* α-cristobalite SiO2(101) with a single-silanol surface concentration of 4.9 × 10¹⁴ cm⁻², reaction O-Sn(NMe2)3* + N2H4 → O-Sn(NMe2)2(NHNH2)* + HNMe2 (co-reactant's ligand exchange; following O-H* + Sn(NMe2)4 → O-Sn(NMe2)3* + HNMe2; the grafted Sn is bonded to one O of the surface), in-plane supercell area of 1.63 nm²: RPBE//r2SCAN+rVV10 (remark: r2SCAN+rVV10 missed its lab check on barriers; a barrierless path may exist) activation barrier (largest rise from a minimum to a saddle) 0.10 eV, transition-state energy (relative to the separated reactants) 0.10 eV, reverse barrier (largest rise from a minimum to a saddle) 0.07 eV, overall barrier (largest rise from any state to a later one, desorption included) 0.10 eV
* otherwise adsorbate-free Ge(001)-(2×1), reaction CH2CH(CH3)2* → H* + CH2C(CH3)2(g) (β-hydride elimination; the group's β H atom goes to a surface Ge atom that is two bonds from its site) at the two atoms of one dimer (Ge-CH2CH(CH3)2 and Ge-H), A = 2.56 nm² per surface cell: rev-vdW-DF2//r2SCAN+rVV10 (remark: not checked against measurements) activation barrier 1.35 eV, reverse barrier (from the adsorbed products) 0.56 eV, overall barrier (largest rise from any state to a later one, desorption included) 1.59 eV
* Si(100)-2×1 fully terminated by H–Si–Si–H dimers, reaction Si-H* + Si(OEt)4 → Si-OEt* + SiH(OEt)3 (ligand's swap with surface hydrogen), in-plane supercell area of 1.18 nm²: RPBE//r2SCAN+rVV10 (remark: not checked against measurements; a lower path may exist) activation barrier (from the adsorbed state) 2.28 eV, transition-state energy (relative to the separated reactants) 2.64 eV, reverse barrier (from the adsorbed products) 1.96 eV, overall barrier (largest rise from any state to a later one, desorption included) 2.64 eV